Al2O3 on Al0.25Ga0.75N(0001), Al atom (bonded to 4 O at 1.75 to 1.78 Å; 2.2 Å from the defect's centre; 4.4 Å into the amorphous Al2O3 from the interface at the Ga face (0001) of Al0.25Ga0.75N) at interstitial H (charge +1; 4.9 Å into the amorphous Al2O3 from the interface at the N face (000-1) of Al0.25Ga0.75N) in a stack / r2SCAN ΔSCF on HSE06 geometries (remark: atoms' shifts narrowly missed their lab check; one small model of the interface; the glass has partly ordered; the frozen core made Al's shifts 12% off in test molecules; includes this model's interface dipole) / core-level Al 2p binding-energy shift (relative to the mean line inside the Al0.25Ga0.75N without the defect): 1.82 eV
wurtzite AlN (space group P63mc), C on N's site next to Ti on Al's site, charge 0, atom: Al with 3 N at 1.90 to 1.91 Å and 1 C at 1.94 Å, 1.9 Å from the defect / HSE06 ΔSCF on r2SCAN geometries (remark: such values missed their lab check, which had only other elements) / core-level Al 2p binding-energy shift (relative to the perfect crystal): -0.49 eV
Al2O3 on InGaZnO4 (both amorphous), Al atom (bonded to 4 O at 1.70 to 1.84 Å; 3.0 Å from the defect's centre; 1.9 Å into the amorphous Al2O3 from the interface) at an O vacancy with added S (charge +2; 0.7 Å into the amorphous InGaZnO4 from the interface) in a stack / HSE06 ΔSCF (remark: atoms' shifts narrowly missed their lab check; one small model of the interface; includes a wider rearrangement of the stack; atoms move off their sites; the frozen core made Al's shifts 12% off in test molecules) / core-level Al 2p binding-energy shift (relative to the same atom without the defect): 0.53 eV
a-Al2O3 with Mo(110) top and bottom electrodes, Al atom (bonded to 4 O at 1.70 to 1.82 Å; 5.2 Å into the amorphous Al2O3 from the electrode's outer plane) in a stack / PBEsol ΔSCF on r2SCAN geometries (remark: atoms' shifts narrowly missed their lab check; one small model of the interface; the stack has a lower, rebuilt form; the shift's zero is unsure by a few tenths of an eV; the frozen core made Al's shifts 12% off in test molecules) / core-level Al 2p binding-energy shift (relative to the mean line 3 to 5.5 Å from the metal in the amorphous Al2O3): -0.21 eV / initial-state part of the Al 2p shift (relative to the mean line 3 to 5.5 Å from the metal in the amorphous Al2O3): -0.29 eV / final-state (screening) part of the Al 2p shift (relative to the mean line 3 to 5.5 Å from the metal in the amorphous Al2O3): 0.08 eV
As-terminated In0.5Ga0.5As(001)/Al2O3 heterostructure, Al atom (bonded to 1 F at 1.77 Å, 4 O at 1.94 to 2.29 Å and 1 As at 2.58 Å; bonded to the added F; 1.3 Å into the amorphous Al2O3 from the interface) at an As dangling bond (backed by one Al, one Ga and one In) with added F (charge -2; 0.1 Å into the In0.5Ga0.5As from the interface) in a stack / HSE06 ΔSCF (remark: atoms' shifts narrowly missed their lab check; one small model of the interface; the alloy is an ordered stand-in; the passivant doesn't stay bonded at the defect; the defect has rebonded away from its first site; the frozen core made Al's shifts 12% off in test molecules) / core-level Al 2p binding-energy shift (relative to the mean line inside the amorphous Al2O3 without the defect): -0.97 eV
Al2O3 on a 4H-SiC(0001) substrate, Al atom (bonded to 1 O at 1.79 Å, 1 C at 1.99 Å and 2 Al at 2.57 to 2.59 Å; 1.2 Å from the defect's centre; 1.2 Å into the amorphous Al2O3 from the interface at the C face (000-1) of 4H-SiC) at an O vacancy (charge -1; spin moment 1 μB; 1.8 Å into the amorphous Al2O3 from the interface at the C face (000-1) of 4H-SiC) in a stack / PBEsol ΔSCF on HSE06 geometries (remark: atoms' shifts narrowly missed their lab check; one small model of the interface; the mean of any spin-split line; the frozen core made Al's shifts 12% off in test molecules) / core-level Al 2p binding-energy shift (relative to the same atom without the defect): -1.75 eV
monoclinic zirconium oxide, Ga on the Zr site adjacent to Al on the Zr site (Ga(Zr)–Al(Zr)), charge -2, atom: Al with 6 O at 1.87 to 2.24 Å, part of the defect / PBEsol ΔSCF on r2SCAN geometries (remark: such values missed their lab check, which had only other elements) / core-level Al 2p binding-energy shift (relative to Al on Zr's site at charge -1): -0.37 eV
metal-insulator-metal stack (monoclinic HfO2(001), Ti3AlC(001) electrodes), Al atom (bonded to 1 O at 1.90 Å and 5 Ti at 2.76 to 3.14 Å; 2.7 Å from the defect's centre; in the electrode's outer plane) at a Ti vacancy (in the electrode's outer plane) in a stack / LAK ΔSCF on r2SCAN geometries (remark: atoms' shifts narrowly missed their lab check; one small model of the interface; atoms move off their sites; the stack's own moments are left out; the frozen core made Al's shifts 12% off in test molecules) / core-level Al 2p binding-energy shift (relative to the mean line inside the electrode without the defect): 0.84 eV
Al2O3/GaN(0001), Al atom (bonded to 4 O at 1.76 to 1.84 Å; 3.2 Å from the defect's centre; 4.8 Å into the amorphous Al2O3 from the interface at the Ga face (0001) of GaN) at interstitial H (charge +1; 2.6 Å into the amorphous Al2O3 from the interface at the Ga face (0001) of GaN) in a stack / r2SCAN ΔSCF on HSE06 geometries (remark: atoms' shifts narrowly missed their lab check; one small model of the interface; the glass has partly ordered; the frozen core made Al's shifts 12% off in test molecules) / core-level Al 2p binding-energy shift (relative to the mean line inside the amorphous Al2O3 without the defect): 0.68 eV
B3 aluminum arsenide, Te on the As site adjacent to Si on the Al site (Te(As)–Si(Al)), charge 0, atom: Al with 3 As at 2.44 to 2.45 Å and 1 Te at 2.64 Å, 2.6 Å from the defect / HSE06 ΔSCF on r2SCAN geometries (remark: such values missed their lab check, which had only other elements; one k-point can split like atoms by about 0.3 eV) / core-level Al 2p binding-energy shift (relative to the perfect crystal): 0.15 eV
HfO2 on Al2O3 (both amorphous), Al atom (bonded to 1 H at 1.64 Å and 3 O at 1.74 to 1.78 Å; bonded to the added H; 0.2 Å into the amorphous Al2O3 from the interface) at an O vacancy with added H (charge -1; 0.3 Å into the amorphous HfO2 from the interface) in a stack / PBEsol ΔSCF on HSE06 geometries (remark: atoms' shifts narrowly missed their lab check; one small model of the interface; includes a wider rearrangement of the stack; the frozen core made Al's shifts 12% off in test molecules) / core-level Al 2p binding-energy shift (relative to the mean line inside the amorphous Al2O3 without the defect): -0.38 eV / initial-state part of the Al 2p shift (relative to the mean line inside the amorphous Al2O3 without the defect): 0.04 eV / final-state (screening) part of the Al 2p shift (relative to the mean line inside the amorphous Al2O3 without the defect): -0.42 eV
monoclinic hafnium dioxide, S on the O site adjacent to Al on the Hf site (S(O)–Al(Hf)), charge +3, on the O site with 3 Hf at 2.04 to 2.14 Å, atom: Al with 5 O at 1.83 to 2.00 Å, 1 S at 2.30 Å and 2 Hf at 2.76 to 2.83 Å, part of the defect / PBEsol ΔSCF on r2SCAN geometries (remark: such values missed their lab check, which had only other elements) / core-level Al 2p binding-energy shift (relative to Al on Hf's site at charge -1): 0.19 eV
Al2O3 on Si(001), Al atom (bonded to 5 O at 1.77 to 2.04 Å; 2.6 Å from the defect's centre; 2.0 Å into the amorphous Al2O3 from the interface) at an O vacancy with added 2 H (charge 0; 0.2 Å into the Si from the interface) in a stack / r2SCAN ΔSCF on HSE06 geometries (remark: atoms' shifts narrowly missed their lab check; one small model of the interface; includes a wider rearrangement of the stack; the frozen core made Al's shifts 12% off in test molecules) / core-level Al 2p binding-energy shift (relative to the mean line inside the amorphous Al2O3 without the defect): -0.10 eV
Si3N4 on the polar faces of Al0.25Ga0.75N, Al atom (bonded to 3 N at 1.76 to 1.89 Å; 2.2 Å from the defect's centre; 1.0 Å into the Al0.25Ga0.75N from the interface at the N face (000-1) of Al0.25Ga0.75N) at an N vacancy (charge +3; 3.3 Å into the Al0.25Ga0.75N from the interface at the N face (000-1) of Al0.25Ga0.75N) in a stack / HSE06 ΔSCF (remark: atoms' shifts narrowly missed their lab check; one small model of the interface; the frozen core made Al's shifts 12% off in test molecules; not converged with the cell's size) / core-level Al 2p binding-energy shift (relative to the mean line inside the Al0.25Ga0.75N without the defect): 1.20 eV
cubic Y2O3 (space group Ia-3), Al on Y's site next to N on O's site, charge -1, on the Y site with 6 O at 2.25 to 2.33 Å, atom: Al with 3 O at 1.87 to 1.94 Å and 1 N at 1.91 Å, part of the defect / PBEsol ΔSCF on r2SCAN geometries (remark: such values missed their lab check, which had only other elements) / core-level Al 2p binding-energy shift (relative to Al on Y's site at charge 0): -0.81 eV
pseudomorphic Al0.25Ga0.75As/GaAs(001), Al atom (bonded to 1 Ga at 2.39 Å and 3 As at 2.46 to 2.47 Å; bonded to the added Ga; 3.5 Å into the Al0.25Ga0.75As from the interface) at Ga on As's site (charge -2; 5.0 Å into the Al0.25Ga0.75As from the interface) in a stack / r2SCAN ΔSCF on HSE06 geometries (remark: atoms' shifts narrowly missed their lab check; one small model of the interface; the alloy is an ordered stand-in; the frozen core made Al's shifts 12% off in test molecules) / core-level Al 2p binding-energy shift (relative to the same atom without the defect): -1.33 eV